Calculated properties

Mg2ScZn (space group P4mm) / DFT-HSE06 (remark: doubtful: it includes the strain energy of another functional's geometry) / energy of formation: -0.1 eV per atom
BaAgBi intermetallic (space group P-6m2, hexagonal), arsenic dopant on a bismuth site, 12.5% As doping / HISS / density of states within about 0.4 eV of the Fermi level: 0.050 states/eV per atom
Ga2SeTe2 (space group Cc, monoclinic), (010) facet, d_slab = 14.0 Å / DFT-r2SCAN / ionization potential: 5.3 eV
W6Si3C2N (space group P2, monoclinic) / LAK (remark: doubtful: it includes the strain energy of another functional's geometry) / energy of mixing from W2SiN and W2SiC in the Pmm2 structure: -13.76 meV/atom
ordered In0.25Al0.75Sb0.25As0.75 (space group P1, triclinic) / DFT-PBEsol / hole mass (harmonic mean over directions): 0.163 m_e / energy of mixing from InAl3Sb4 and InAl3As4 in the Cm structure: 19.43 meV/atom
Na2Li2NpO5 (space group Cm), (010) surface, 4.5 Å film / DFT-PBEsol / ionization potential: 3.1 eV
ordered Zr0.75Ti0.25SSe, 2D slab / BLYP (remark: doubtful) / electron affinity: 5.0 eV
Ba2PdAg3Sb4 (space group P-4m2) / DFT-r2SCAN / lattice constant a: 4.835 Å / lattice constant c: 11.37 Å